Simulation summary

compound, symmetry, functional, incompressibility [GPa]
Ca4MgAg3, P4/mmm, r2SCAN meta-GGA, 35
Y3Cu2Ga3 intermetallic, #63, r2SCAN meta-GGA, 83
neodymium bismuth oxide (Nd2BiO2), #139, r2SCAN meta-GGA, 69
C10H14INO3, #2, r²SCAN+rVV10, 12
barium copper tin antimonide (BaCuSnSb), #63, r²SCAN+rVV10, 54
BaSrCu2S2F2, P4mm, r2SCAN meta-GGA, 70
Ta6NbW2 intermetallic, #12, r2SCAN meta-GGA, 218
ErAsTe, #62, r2SCAN meta-GGA, 72
yttrium bismuth ruthenium oxide (YBiRuO6), #163, r2SCAN meta-GGA, 106
iron scandium vanadium oxide (FeSc2VO6), #1, r²SCAN+U, 175
Zr5Rh4Zn, P4/mmm, r2SCAN meta-GGA, 159
strontium yttrium sulfide (Sr3YS4), #65, r²SCAN+rVV10, 65